Calculated properties

compound	space group	system	method	ionization energy [eV]
Cu2HgSiTe3S	Cm	(11-1) surface, ending in half a plane of Hg over Te, from the bulk band edges	HSE06	4.83
BaBi2F8	C2/m	(001) slab, outermost layer BaF2, subsurface F, from the bulk band edges	r2SCAN	6.38